Crystal & Space group & Theory & Remark & net magnetic moment μ [Bohr magnetons per atom] \\
\hline
monoclinic CsVP$_2$O$_7$ & P2$_1$/c & r2SCAN+U & the magnetic order is undecided & 0.18 \\
cubic intermetallic Li$_3$Zn & Fm$\bar{3}$m & PBE & - & 0.00 \\
rhombohedral lanthanum magnesium beryllium oxide La$_2$MgBe$_2$O$_6$ & R$\bar{3}$m & r2SCAN+rVV10 & - & 0.00 \\
monoclinic manganese scandium sulfide Mn$_2$Sc$_7$S$_{10}$ & C2/m & r2SCAN+rVV10 & - & 0.00 \\
orthorhombic manganese iron fluoride MnFeF$_5$ & Ima2 & r2SCAN+U & - & 0.00 \\
Ce3AcTe2F8 & P-6m2 & r2SCAN+U & the magnetic order is undecided & 0.21 \\
trigonal sodium actinium gold oxide Na$_2$AcAuO$_2$ & P$\bar{3}$m1 & r2SCAN & - & 0.00 \\
Ag2BaS2 & P-3m1 & r2SCAN+rVV10 & - & 0.00 \\
La2Cu2In & P4/mbm & r2SCAN & - & 0.00 \\
Ta2RuPdSn2 & I-42d & PBE & - & 0.00 \\
1T-VI$_2$ & - & r2SCAN & - & 0.00 \\
tetragonal Sr$_2$ZnO$_2$Cl$_2$ & I4/mmm & HSEsol & - & 0.00 \\
CsYZn2Po4 & P-3m1 & r2SCAN & - & 0.00 \\
orthorhombic potassium magnesium iodide K$_2$MgI$_4$ & Cmmm & r2SCAN+rVV10 & - & 0.00 \\
tetragonal hafnium cobalt boride HfCo$_3$B & P4/mbm & r2SCAN & - & 0.51 \\
BaSrMn2As4 & Pmn21 & r2SCAN & - & 0.00 \\
NiRh2 & Immm & r2SCAN & - & 0.56 \\
tetragonal Ce$_3$Co$_2$B$_2$N$_3$ & I4/mmm & r2SCAN & - & 0.21 \\
hexagonal barium sulfide BaS & P6$_3$/mmc & r2SCAN+rVV10 & - & 0.00 \\
orthorhombic rubidium manganese telluride Rb$_2$MnTe$_2$ & Ibam & r2SCAN+rVV10 & - & 0.00 \\
monoclinic Sr$_2$As$_2$O$_7$ & C2/m & r2SCAN+rVV10 & - & 0.00 \\
monoclinic indium hafnium tantalum oxide InHfTaO$_6$ & P2$_1$ & PBE & - & 0.00 \\
potassium barium niobium oxide (KBaNb₂O₆) & Fm3̄m & r2SCAN & - & 0.00 \\
KBa2Mn2Bi5 & Cmcm & r2SCAN & - & 0.00 \\